r²SCAN gives Y$_2$Ni$_3$Zn (P6$_3$/mmc, #194) an imaginary part of the dielectric constant due to interband transitions at 0.5 eV of 54, an imaginary part of the dielectric constant due to interband transitions at 0.75 eV of 55, an imaginary part of the dielectric constant due to interband transitions at 1 eV of 44, an imaginary part of the dielectric constant due to interband transitions at 1.25 eV of 30, an imaginary part of the dielectric constant due to interband transitions at 1.5 eV of 29 and an imaginary part of the dielectric constant due to interband transitions at 2 eV of 28.
r2SCAN+rVV10 gives GeK₂RbSe₃ (C2/m) an average volume per atom of 32.0 Å^3/atom.
r²SCAN predicts that Hf$_2$BTe (R-3m, #166) has a Hf-site V$_{zz}$ of 5.95 ×10²¹ V/m², an electric field gradient asymmetry η at the hafnium nucleus of 0.00, a Hf quadrupolar coupling constant C$_Q$ (absolute value) of 485 MHz, a highest-frequency Hf NQR line of 104 MHz, a B-site V$_{zz}$ of 0.10 ×10²¹ V/m² and an electric field gradient asymmetry η at the boron nucleus of 0.00.
r²SCAN gives TmZnSn$_2$ (P4/nmm, #129) a Sn 5p electron count per atom (filled states) of 2.9 and an occupied Sn 5p band center relative to the Fermi level of -2.89 eV.
r2SCAN+rVV10 gives KSrBeCl5 (C2/c) a K 3p electron count per atom (filled states) of 6.0, a VBM-referenced center of mass of the occupied K 3p partial DOS of -11.13 eV, a Cl 3p electron count per atom (filled states) of 5.6 and a VBM-referenced center of mass of the occupied Cl 3p partial DOS of -1.08 eV.
r²SCAN gives Ag3GaS3 (P21/c) an electron effective mass at 13° from the c axis of 0.17 m_e, a conduction-band effective mass along b of 0.18 m_e and a CB effective mass m$_e$* at 13° from the a* direction of 0.25 m_e.
r²SCAN predicts that Ca$_4$AuZn$_3$ (Pmm2, #25) has a minimum Zn–Zn interatomic distance of 2.59 angstrom, a nearest-neighbour bond length d(Au–Zn) of 2.65 angstrom, a nearest-neighbour bond length d(Ca–Zn) of 3.13 angstrom and a nearest-neighbour bond length d(Ca–Au) of 3.14 angstrom.
r2SCAN+rVV10 shifted to the HSE06 gap gives C14H28CoN2O16P4 (P-1) an index of refraction at 589 nm for light polarized almost perpendicular to the ac-plane of 1.49, an index of refraction at 589 nm for light polarized 18° from the c-axis of 1.59 and a RI at 589 nm (vibration direction 11° from a) of 1.62.